DFT results

compound & system & theory & remark & E$_{f}$ (q = -1) [eV] \\
\hline
interstitial Cl in amorphous In-Ga-Zn-O with an In:Ga:Zn atomic ratio of 2:3:1 & site where it sits as a chloride ion in charge state -1, Cl bonded to two In atoms at 2.56 and 2.74 Å, E$_{F}$ at the CBM, relative to ½Cl$_{2}$ & r²SCAN & a learned potential made the glass; not checked against measurements; one site in one model; includes a lasting rearrangement of the glass & -0.72 \\